DFT results

[PET-OMAD-S (machine-learned potential)] MoReSi in P-62m, No. 189: K0 = 266 GPa